crystal; case; functional; remark; result
lone Ar atom on a single substrate-free layer of pristine 2D h-BN; TS geometry for crossing the membrane; r²SCAN+rVV10; bonds of the sheet break open; "highest harmonic vibrational frequency of the guest (sheet fixed) 389 cm⁻¹; ω_harm of the guest (2nd highest mode, fixed sheet) 260 cm⁻¹; imaginary wavenumber along the reaction path (frozen sheet) 105 cm⁻¹"
one CO2 molecule on free-standing monolayer h-BN with a ten-atom hole (two fused rings) whose 8 rim atoms each carry one H; permeation TS, relaxed defect asymmetric about the sheet plane, one side designated upper; r²SCAN+rVV10; -; "highest harmonic vibrational frequency of the guest (sheet fixed) 2405 cm⁻¹; ω_harm of the guest (2nd highest mode, fixed sheet) 1349 cm⁻¹; 3rd largest harmonic wavenumber from the guest-only partial Hessian (sheet fixed) 632 cm⁻¹; harmonic frequency of the guest's 4th highest mode (frozen sheet) 617 cm⁻¹; harmonic frequency of the guest's 5th highest mode (frozen sheet) 128 cm⁻¹"
one Xe atom on free-standing graphene with a ten-atom hole (two fused rings) whose 8 rim atoms each carry one H; TS geometry for crossing the membrane; r²SCAN+rVV10; within the noise; "ω_harm of the guest (2nd highest mode, fixed sheet) 73 cm⁻¹; imaginary wavenumber along the reaction path (frozen sheet) 28 cm⁻¹"
one O atom on defective freestanding ML h-BN (single V_B); at the landing position; r²SCAN+rVV10; -; "highest harmonic vibrational frequency of the guest (sheet fixed) 719 cm⁻¹; ω_harm of the guest (2nd highest mode, fixed sheet) 676 cm⁻¹; 3rd largest harmonic wavenumber from the guest-only partial Hessian (sheet fixed) 290 cm⁻¹"
one Br atom on defective freestanding ML h-BN (single V_B); at the landing position; r²SCAN+rVV10; -; "highest harmonic vibrational frequency of the guest (sheet fixed) 256 cm⁻¹; ω_harm of the guest (2nd highest mode, fixed sheet) 106 cm⁻¹"
one O atom on free-standing monolayer 1H-MoS2 with O in place of one S of the upper face; TS geometry for crossing the membrane; r²SCAN+rVV10; "bonds of the sheet break open; changing places with one of the sheet's atoms may be far easier"; "highest harmonic vibrational frequency of the guest (sheet fixed) 721 cm⁻¹; ω_harm of the guest (2nd highest mode, fixed sheet) 519 cm⁻¹; harmonic wavenumber of the guest with the sheet held still (3rd highest mode, negative if imaginary) -300 cm-1"
one CH4 molecule on free-standing graphene with a ten-atom hole (two fused rings) whose 8 rim atoms each carry one H; at the transition state for passing through; r²SCAN+rVV10; -; "highest harmonic vibrational frequency of the guest (sheet fixed) 3253 cm⁻¹; ω_harm of the guest (2nd highest mode, fixed sheet) 3180 cm⁻¹; 3rd largest harmonic wavenumber from the guest-only partial Hessian (sheet fixed) 3136 cm⁻¹; harmonic frequency of the guest's 4th highest mode (frozen sheet) 3038 cm⁻¹; harmonic frequency of the guest's 5th highest mode (frozen sheet) 1561 cm⁻¹; harmonic frequency of the guest's 6th highest mode (frozen sheet) 1548 cm⁻¹"
pristine free-standing hexagonal SiO2 bilayer with one Se atom on it; TS geometry for crossing the membrane; r²SCAN+rVV10; -; "highest harmonic vibrational frequency of the guest (sheet fixed) 155 cm⁻¹; ω_harm of the guest (2nd highest mode, fixed sheet) 154 cm⁻¹"
single Cl atom interacting with a perfect free-standing monolayer of 1H-WS2; at the landing position; r²SCAN+rVV10; within the noise; "ω_harm of the guest (2nd highest mode, fixed sheet) 36 cm⁻¹; 3rd largest harmonic wavenumber from the guest-only partial Hessian (sheet fixed) 28 cm⁻¹"
one Ne atom on free-standing graphene with a six-atom hole (one ring) whose 6 rim atoms are replaced by O; at the transition state for passing through; r²SCAN+rVV10; within the noise; "ω_harm of the guest (2nd highest mode, fixed sheet) 96 cm⁻¹; imaginary wavenumber along the reaction path (frozen sheet) 34 cm⁻¹"
one Se atom on defective freestanding ML h-BN (single V_B); at the landing position; r²SCAN+rVV10; -; "highest harmonic vibrational frequency of the guest (sheet fixed) 303 cm⁻¹; ω_harm of the guest (2nd highest mode, fixed sheet) 283 cm⁻¹; 3rd largest harmonic wavenumber from the guest-only partial Hessian (sheet fixed) 200 cm⁻¹"